Simulation summary

Formula	Symmetry	Functional	Electron density of states mass [m_e]	Effective density of conduction states at 300 K [per cm³]	Distance to the next conduction band [eV]	Hole mass [m_e]	Hole density of states mass [m_e]	Effective density of valence states at 300 K [per cm³]
NbO<sub>5</sub>Ta	P2<sub>1</sub>/c	r2SCAN	1.5	4.5e+19	0.00	4.1	6.9	4.5e+20
SrTb2O4	Pnma	r2SCAN	0.83	1.9e+19	0.36	3.2	3.1	1.3e+20
ordered Cs<sub>0.5</sub>Na<sub>0.5</sub>SrCl<sub>3</sub>	R3	r²SCAN+rVV10	0.45	7.5e+18	1.11	5.9	13	1.1e+21
C<sub>2</sub>Cs<sub>2</sub>O<sub>6</sub>Pt	C2/m	r2SCAN	5.4	3.2e+20	2.91	3.3	12	9.9e+20
vacancy-ordered double perovskite cesium hafnium chloride	-	r²SCAN+rVV10	8.8	6.6e+20	0.00	2.4	8.8	6.6e+20
Rb2KAl3F12	R-3m, #166	r2SCAN	0.54	9.9e+18	2.52	18	35	5.1e+21
GeLiPaS<sub>4</sub>	Imma	r2SCAN	7.9	5.5e+20	0.08	0.92	3.6	1.7e+20
GaN<sub>5</sub>Sr<sub>6</sub>	P6<sub>3</sub>/mcm	r2SCAN	0.34	5e+18	1.14	2.8	2.5	9.8e+19